Calculated properties

1. AlGd3O [Pm-3m]: DFT (r2SCAN) CIE L* 80, colour parameter a* 2, yellowness (b*) 5, C* value in CIELAB color space 5
2. Cu6Hf2Y [P6/mmm]: DFT (r2SCAN) nearest-neighbour Cu–Cu distance 2.38 Å, shortest Hf–Cu distance 2.86 Å, shortest Y–Cu distance 2.90 Å
3. AlRbSi [P4/nmm]: DFT (r2SCAN) electronic DOS at the Fermi energy 0.16 per eV per atom
4. SrAuSi2 [P21/m]: DFT (r2SCAN) ε_2 at 3 eV excluding the intraband (Drude) term 15, ε_2 at 5 eV excluding the intraband (Drude) term 6.6
5. RbPbSbO4 [P21/m]: DFT (r2SCAN) electron DOS effective mass 0.98 m0, N_c at 300 K 2.4e+19 cm^-3, energy of the next conduction band above the lowest one 0.77 eV, hole mass 11 m0, valence band DOS mass 20 m0, N_v at 300 K 2.3e+21 cm^-3
6. ZnPdTi [P4/nmm]: DFT (r2SCAN) Ti 3d electron count per atom (filled states) 2.9, normalized first moment of the occupied Ti 3d projected density of states about E_F -1.42 eV, Pd 4d electron count per atom (filled states) 9.4, normalized first moment of the occupied Pd 4d projected density of states about E_F -3.73 eV, Zn 3d electron count per atom (filled states) 10, normalized first moment of the occupied Zn 3d projected density of states about E_F -7.73 eV
7. InSAt [P21/c]: r2SCAN+rVV10 volume 34 A^3/atom
8. ordered Mg0.75Hg0.25Se [P-43m]: hybrid DFT (HSE06) theoretical E_g^dir 2.33 eV, theoretical E_g (with SOC) 2.20 eV, theoretical smallest same-k valence-to-conduction gap with SOC 2.20 eV
9. Cu5ScY4 [P4/mmm]: DFT (r2SCAN) unscreened plasma energy of the conduction electrons 4.87 eV, minimum unscreened plasma energy over polarizations 4.01 eV, lowest plasmon excitation energy 12.20 eV, plasmonic quality factor −ε_1/ε_2 at 633 nm 0.50, percentage of solar radiation absorbed by an opaque slab 39 %, luminous transmittance of a 10 nm thick film 50 %
10. Pd2LaGeP [I4mm]: DFT (r2SCAN) optical reflectivity R at 450 nm 43 %, optical reflectivity R at 550 nm 47 %, optical reflectivity R at 633 nm 45 %, optical reflectivity R at 650 nm 44 %
11. LaAuZn2Ge [Imm2]: DFT (r2SCAN) main component V_zz of the EFG tensor at La 4.34 ×10²¹ V/m², EFG asymmetry parameter η at the La site 0.11, unsigned quadrupole coupling constant (QCC) of La 21.6 MHz, highest NQR transition frequency for La 4.63 MHz, main component V_zz of the EFG tensor at Ge 4.28 ×10²¹ V/m², EFG asymmetry parameter η at the Ge site 0.45
12. Sc4AsPTe2 [P2/m]: DFT (r2SCAN) ρλ product along the least favorable axis 45.7 ×10⁻¹⁶ Ω m²
13. Ba2CaSe3 [Fddd]: r2SCAN+rVV10 theoretical band gap 2.2 eV
14. NiCa4 [Pm-3m]: DFT (r2SCAN) ε_2 at 3 eV excluding the intraband (Drude) term 3.5, ε_2 at 5 eV excluding the intraband (Drude) term 1.5
15. Pd2Ir2La3Ge4 [Immm]: DFT (r2SCAN) D(E_F) with spin-orbit interaction 0.57 per eV per atom
16. InFeCsF6 [C2]: r2SCAN+U theoretical E_g^dir 2.40 eV